Crystal; Space group; System; Theory; Remark; Result
A-lanthanum oxide; -; Fe_La defect, charge +3, spin 2, about C1 symmetry, nucleus: O with 1 Fe at 1.71 Å and 3 La at 2.63 to 2.87 Å, 1.71 Å from the atom with the most spin; HSE06 hybrid DFT; "this charge is never the stable one; a lower, rearranged state exists"; net p-electron spin within the atom's projector augmented-wave sphere 0.100 electrons
monoclinic zirconia; P2₁/c, No. 14; Ti_Zr–N_O, charge +4, at a 3-fold site of O, C1 symmetry, local vibrational mode: the highest of 2, mainly a stretch of O-N; r2SCAN meta-GGA; its lab check passed, but had no case like this; "vibrational frequency in the harmonic approximation 1146 1/cm; harmonic vibrational frequency with the defect's ¹⁴N replaced by ¹⁵N 1123 1/cm; ω_harm (¹⁶O→¹⁸O, one O at 1.34 Å from defect N) 1127 1/cm"
(La, V) co-doped monoclinic HfO₂ (P21/c) with 6.25% La and 6.25% V on the cation sites; -; zero pressure, one Hf₂₈La₂V₂O₆₄ SQS; DFT-LDA; not checked against measurements; "min(a_pc, b_pc, c_pc) 5.068 Å; intermediate axis length of the pseudocubic unit cell 5.141 Å; longest pseudocubic lattice parameter 5.280 Å"
wurtzite-type ZnO with lithium substituted on 16.7% and gallium on 16.7% of the cation sites; -; zero pressure, one Zn₃₂Li₈Ga₈O₄₈ SQS; HSE06 hybrid DFT; not checked against measurements; "lattice parameter a 3.228 Å; c-axis length 5.156 Å"
Zn-O bond breaking in Zn(OH)(H₂O)₂-OSn(OH)₃ by aqueous oxalic acid, (COOH)2, as a cluster model of an oxide of In, Ga, Zn or Sn (IGZO, ITO and the like); -; 1 M etchant, 3 more waters treated explicitly, bond from the metal to the incoming group forms first; r2SCAN-D4/SMD//B3LYP-D4; "this method missed its lab check; includes the metal's uptake of water; the metal may hold too few waters; forms with a further bridge, which can be much lower, were left out"; ΔG_PC relative to isolated reactants (T = 25 °C) -160.8 kJ/mol
hydroxylated α-Al₂O₃(0001) (15.3 bridging OH/nm²); -; "band of the bend of OH bonded to two Al (the 3rd highest in wavenumber of 3 such; 2 modes per cell) at the reacting site after the step Ru(dmbd)(CO)3 → Ru(dmbd)(CO)2* + CO (dmbd = 2,3-dimethylbutadiene), 1.4 nm² supercell"; rev-vdW-DF2; "not checked against measurements; the product may have lower forms; less sure, as it couples to atoms that were held"; infrared band strength per cell for out-of-plane polarisation 22 km/mol
a-HfO₂ with 6.7 OH/nm²; -; "reaction O-H* + O-HfCl3* → (O)2HfCl2* + HCl (later ligand exchange; following O-H* + HfCl4 → O-HfCl3* + HCl; the grafted Hf is bonded to one O and one OH of the surface), surface cell area 1.19 nm²"; RPBE//r2SCAN+rVV10; "r2SCAN+rVV10 missed its lab check on barriers; a higher saddle may lie on the way; may be largely strain; one patch of a glass that a learned potential made"; "activation energy 1.15 eV; reverse reaction barrier relative to the adsorbed product state 0.23 eV; overall energy barrier including desorption (largest rise from any state to a later one) 1.15 eV"
Y-doped wurtzite ZnO with Y on 4.17% of cation sites and charge-compensating vacancies on 2.08% of cation sites; -; 0 GPa, one Zn₄₅Y₂O₄₈ quasirandom supercell, lowest of the unconstrained ferroelectric switching paths found, 48 formula units; r2SCAN+rVV10; -; "V‡ per cation site 24.02 Å³; axial ratio c/a at the transition state 1.591; theoretical energy band gap (at the transition state) 1.35 eV"
niobium; Im3̄m, No. 229; Nb-site Sb impurity at the edge dislocation (b = 1/2⟨111⟩), dislocation with b = 1/2⟨111⟩ lying along ⟨112⟩ in the (110) slip plane, defect–image distance 8.0 Å along the line; GGA-PBEsol; -; "shortest bond length of Sb at the dislocation core 2.82 Å; Löwdin charge on Sb at the dislocation core -0.08 e; distance from the dislocation core center to the most stable site 1.9 Å; percentage excess in Voronoi volume at its preferred site in the pristine core 12.2 %"
Rh_i in amorphous La₂O₃; -; net charge -1, mean of per-cell minimum-energy sites; r2SCAN meta-GGA; a learned potential made the glass; "Q_B(Rh) -0.43 e; spin moment of the whole cell (N↑ − N↓) 0.0 Bohr magnetons"
a regular O atom near the interface of SiO2 on Si0.75Ge0.25(001) strained to Si; -; 0.5 Å into the amorphous SiO2 from interface 2, total charge +1, reaction: H in a bond of the channel → H on the interface's O; HISS; "one path at one site in one model; an end point may not be fully relaxed; more than one step, with one saddle converged; the reactants have a lower arrangement; not checked against measurements"; barrier for the forward reaction 1.50 eV
gallium nitride; -; F_N–F_N, q = +1, S = 1/2, approximately C1 symmetry; HSE06 hybrid DFT; this charge is never the stable one; "net spin magnetization summed over all F sites 0.03 electrons; net spin magnetization summed over all Ga sites 0.63 electrons; net spin magnetization summed over all N sites 0.34 electrons"
MeOH adsorbed on AlN(10-10), with one F on each top Al and one H on each top N; -; molecular adsorbate, areal density 1.08 nm⁻²; r2SCAN+rVV10; -; "slab deformation energy 0.08 eV; adsorbate preparation energy 0.01 eV; adsorbate-surface interaction energy E_int at the adsorbed geometry -0.88 eV; nonlocal dispersion contribution to the adsorption energy -0.16 eV; adsorption-induced change in zero-point energy 0.05 eV; highest harmonic vibrational frequency of the adsorbate 3752 1/cm"
In-Ga-Zn oxide (amorphous, 1:1:2 metal atomic ratio); -; "O atom (neighbours Ga at 1.93 Å (which has 4 O), Zn at 1.97 Å (3 O), Zn at 1.99 Å (4 O), Zn at 2.05 Å (4 O); 2.57 Å from the defect) at an O vacancy holding one H (charge +1; as H on metal; the missing O was bonded to 2 In and 2 Zn; nearest metals Zn at 1.7 Å, In at 2.2 Å, In at 2.5 Å, Zn at 2.7 Å and Ga at 3.2 Å)"; LAK on r2SCAN geometries; "such values missed their lab check; a learned potential made the glass"; "¹⁷O quadrupole coupling C_Q (eQV_zz/h) 2.64 MHz; quadrupolar asymmetry parameter η_Q 0.43"
purple plague; Fm3̄m, No. 225; Re_Au defect, rich limits from the elemental reference phases or the onset of spontaneous vacancy formation, neglecting secondary compound phases; optB86b-vdW on r2SCAN geometries; not checked against measurements; "solution energy of Re under Au-rich conditions, relative to bulk Re 1.92 eV; solution energy of Re under Al-rich conditions, relative to bulk Re 0.60 eV"
monoclinic P21/c Hf₀.₅Zr₀.₅O₂ with 12.5% cation-site Ho doping and 3.12% of O sites vacant for charge compensation; -; zero pressure, one Hf₁₄Zr₁₄Ho₄O₆₂ SQS; DFT-LDA; not checked against measurements; relative energy with respect to the ferroelectric Pca2_1 phase -15.2 meV per formula unit
In-Ga-Zn oxide (amorphous, 2:1:3 metal atomic ratio); -; "O atom (bonded to 4 In; 2.71 Å from the defect) at an O vacancy holding one H (charge -1; as H on metal; the missing O was bonded to 2 In and 2 Zn; nearest metals In at 2.2 Å, In at 2.3 Å, Zn at 2.4 Å, Ga at 2.9 Å and Zn at 3.0 Å)"; LAK on r2SCAN geometries; "such values missed their lab check; a learned potential made the glass; it may ionize in a larger cell; metals trap two of the electrons, and in HSE06 such forms are almost never as stable as charge +1; the sign means little, as η is near 1"; ¹⁷O quadrupole coupling C_Q (eQV_zz/h) 2.09 MHz
In-Ga-Zn oxide (amorphous, 1:3:2 metal atomic ratio); -; O atom (bonded to 1 In and 2 Ga at 1.82 to 2.15 Å), quenched, defect-free, sample ID 8; r2SCAN meta-GGA; "such values missed their lab check; a learned potential made the glass"; "¹⁷O quadrupole coupling C_Q (eQV_zz/h) 5.12 MHz; quadrupolar asymmetry parameter η_Q 0.30"
amorphous In-Ga oxide (In:Ga = 1:5); -; "O atom (bonded to 1 In and 3 Ga; 3.17 Å from the defect) at interstitial H (charge +1; as a hydroxyl; nearest metals Ga at 2.5 Å, In at 2.6 Å, Ga at 2.6 Å, In at 2.6 Å and Ga at 2.7 Å)"; r2SCAN meta-GGA; "not checked against measurements; a learned potential made the glass; without the cell's charged background, about 0.2 eV higher per unit of positive charge; with the core hole its sign may differ"; "initial-state O 1s core-level binding energy shift relative to the O average in the defect-free film 0.38 eV; initial-state chemical shift of the O 1s XPS binding energy from the same atom's defect-free value 0.11 eV"
otherwise unpassivated GaSb(110) surface; -; "reaction AsH3(g) + CH3* → AsH2* + CH4(g) (exchange with a surface group; the molecule's H atom bonds to the surface group's C atom, and the rest of the molecule stays on the surface) at a surface Ga atom, neighbouring Sb atom carrying H, lateral cell area 1.58 nm²"; HSE06-D3(BJ)//r2SCAN+rVV10; not checked against measurements; "pre-reaction adsorption energy, negative when bound -0.90 eV; reaction energy after desorption of the gaseous product, relative to the separated reactants -1.07 eV; energy of the adsorbed products relative to the separated reactants, before desorption -1.33 eV; energy of desorption of the gaseous product 0.26 eV"
amorphous oxide of In and Zn in the atomic ratio 1:5; -; "O atom (bonded to 4 Zn; 3.16 Å from the defect) at an O vacancy holding one H (charge +1; as H on metal; the missing O was bonded to 4 Zn; nearest metals Zn at 1.9 Å, Zn at 2.0 Å, Zn at 2.1 Å, Zn at 2.1 Å and Zn at 3.5 Å)"; r2SCAN meta-GGA; "not checked against measurements; a learned potential made the glass; without the cell's charged background, about 0.2 eV higher per unit of positive charge; with the core hole its sign may differ"; "initial-state O 1s core-level binding energy shift relative to the O average in the defect-free film -0.40 eV; initial-state chemical shift of the O 1s XPS binding energy from the same atom's defect-free value 0.02 eV"
the reaction HCl* + O* → OH* + Cl* on Al/Cu-terminated θ-CuAl2(101); -; -; harmonic transition-state theory on rev-vdW-DF2; this method missed its lab check on barriers; "log10 of the forward rate constant in site⁻¹ s⁻¹ at 200 °C and unit coverages 10.9; log10 of the forward rate constant in site⁻¹ s⁻¹ at 300 °C and unit coverages 11.0; log10 of the forward rate constant in site⁻¹ s⁻¹ at 400 °C and unit coverages 11.0; log10(k_rev/s⁻¹) at 300 °C, per site at unit coverages 5.3"
clean Al(111) surface; -; "surface Al atom (bonded to 8 Al, and to Cl of the adsorbate; 0.1 Å above the adsorbate-free surface's top heavy atom) beside reacted ClF3 (split into Cl (on Al) and 3 × F (on Al)), coverage 0.91 × 10¹⁴ cm⁻²"; r2SCAN on r2SCAN+rVV10 geometries; other products may be lower; "ground-state QTAIM charge of Al 0.39 e; Q_Bader of Al (final state, incl. core-hole charge) -0.84 e"
orthorhombic yttrium fluoride; -; Si_F defect, site 4c, coordination 3 Y + 8 F, d_mean = 2.63 Å; DD-RSH-CAM; this charge state isn't settled; "Si–F nearest-neighbour bond length for charge +5 1.64 Å; displacement of Si from the lattice site in charge state +5 1.85 Å; Si–F nearest-neighbour bond length for charge +3 1.72 Å; displacement of Si from the lattice site in charge state +3 1.53 Å; Si–F nearest-neighbour bond length for charge +1 1.79 Å; displacement of Si from the lattice site in charge state +1 0.92 Å"
breaking of the silicon–germanium bond of SiH(GeH₃)₂-GeH₃, a cluster mimicking SiGe, by the F⁻ anion with the NH₄⁺ cation in water; -; explicit solvation by 3 extra waters, 1 molar etchant in preassociated form, associative channel; r2SCAN-D4/SMD//B3LYP-D4; "this method missed its lab check; ωB97M-V's barriers for Ge and SiGe are far above those from measured etch rates"; "maximum Gibbs energy rise from the reactants or any minimum to a later transition state at 25 °C 94.5 kJ/mol; log10 of the reaction rate per bond in 1/s from the Eyring equation at 25 °C with the preassociated etchant complex at 1 M -3.8"
an extra O atom in amorphous TiN; -; in one cell, at the most stable site, with nearby atoms Ti 1.94, Ti 1.94, Ti 2.01 Å away; r2SCAN meta-GGA; "a most stable site has a host atom moved to another place, and a lower one may have been missed; a learned potential made the glass"; "QTAIM charge on O -1.29 e; approximate V̄_O per atom 1.1 Å³; largest shift in a host atom's position (one titanium atom) 3.98 Å"
silanol-terminated SiO₂ (α-cristobalite, (101) face) with 4.9 single ≡Si–OH sites per nm²; -; "C atom (in C8H17CoN2; bonded to H, N and 2 C; one of 2 alike) of the adsorbed product of the step O-H* + Co(iPr-amd)2 → O-Co(iPr-amd)* + HiPr-amd (iPr-amd = N,N'-diisopropylacetamidinato), coverage 0.61 × 10¹⁴ cm⁻²"; PBEsol ΔSCF on r2SCAN+rVV10 geometries; "not checked against measurements; the product may have lower forms"; XPS chemical shift of C 1s vs. C bonded to 4 H in CH₄(g) 0.25 eV
substitutional F at the O site in amorphous InGaZnO₄ quenched at 3 K/ps; -; where the removed O had bonds to Ga (1.90 Å), Zn (1.92 and 2.01 Å) and In (2.30 Å); r2SCAN meta-GGA; "a learned potential made the glass; not checked against measurements; one site in one model; includes a lasting rearrangement of the glass"; Fermi level, counted upwards from the conduction band minimum, at which the ion takes two electrons and parts into a neutral O vacancy and a distant ion (charge +1) 0.84 eV
CCO on the Al/Cu-terminated η2-CuAl(001) surface, with a the longest and b the shortest cell axis; -; -; RPBE//rev-vdW-DF2; the same calculation in rev-vdW-DF2 missed its lab check; E_form (ref. CH₄(g), H₂O(g), H₂(g)) 3.83 eV
zinc-doped InAlP₂ (P-4m2) containing 3.4×10²⁰ cm⁻³ of substitutional Zn_Al (3.12% of that sublattice); -; atomically ordered alloy, neutral dopants on a regular lattice, r2SCAN cell of the dopant-free crystal, SOC off; TASK on r2SCAN geometries; the same calculation in HSE06 missed its lab check; "optical effective mass for the same hole doping modelled by a uniform neutralising background instead of dopants 0.581 mₑ; bare plasma frequency ω_p of the pristine host at equal hole density in a uniform neutralising background 0.898 eV"
elementary step CH₃CH(CH₃)OH* → CH₃CH(CH₂)OH* + H* on Mo(110) precovered with 2.3 cyclopentadienyl groups per nm²; -; 1.75 nm² surface supercell; harmonic transition-state theory on optB88-vdW//rev-vdW-DF2; "the same calculation in rev-vdW-DF2 missed its lab check on clean surfaces' barriers; may be too fast, as any rise to the separated fragments isn't counted"; "log10 k_fwd (s⁻¹) at 200 °C 5.7; log10 k_fwd (s⁻¹) at 300 °C 6.9; log10 k_fwd (s⁻¹) at 400 °C 7.8"
amorphous Ga-Zn oxide (Ga:Zn = 2:1); -; "Ga atom (bonded to 5 O; to 4 O without the defect; 2.49 Å from the defect) at interstitial H (charge -1; as a hydroxyl; nearest metals Ga at 2.5 Å, Ga at 2.5 Å, Ga at 2.6 Å, Ga at 3.0 Å and Ga at 3.1 Å)"; LAK on r2SCAN geometries; "such values missed their lab check; a learned potential made the glass; metals trap two of the electrons; includes a lasting rearrangement of the glass; the sign means little, as η is near 1"; ⁷¹Ga QCC (C_Q) 8.9 MHz